compound; case; functional; remark; shortest adsorbate–surface N–Ta distance [angstrom]; shortest adsorbate–surface H–Ta distance [angstrom]; shortest adsorbate–surface Si–N distance [angstrom]; largest change in Si–N bond distance upon adsorption [angstrom]; largest change in Si–H bond distance upon adsorption [angstrom]; largest change in C–N bond distance upon adsorption [angstrom]
SiH2(NEt2)2 adsorbed on bare cubic TaN(100), distorted; coverage 0.65 × 10¹⁴ cm⁻², molecular state; r²SCAN+rVV10; "the thin slab distorts; the surface is metastable, as it has a lower form"; 2.48; 2.03; 1.74; 0.135; 0.126; 0.043